crystal	theory	result
cubic PbS (111)/rhombohedral RbYS2 (0001) heterojunction	r2SCAN+rVV10 with HSE06 band edges	VBO (PbS relative to RbYS2) 1.45 eV; CBO (PbS relative to RbYS2) -1.33 eV
Fm-3m BaO(100) on R-3 La4Ti3O12(0001), fit 2	r2SCAN+rVV10 with HSE06 band edges	VBO (BaO relative to La4Ti3O12) 1.01 eV; CBO (BaO relative to La4Ti3O12) -0.260 eV
hexagonal CdS (0001)B/trigonal Li2CeP2 (0001) heterojunction, coincidence cell 2	r2SCAN+rVV10 with HSE06 band edges	VBO (CdS relative to Li2CeP2) -0.699 eV; CBO (CdS relative to Li2CeP2) 0.0572 eV
Fm-3m RbBr(100) on Ibam Na3AgO2(001)	r2SCAN+rVV10 with HSE06 band edges	VBO (RbBr relative to Na3AgO2) -3.05 eV; CBO (RbBr relative to Na3AgO2) 0.0202 eV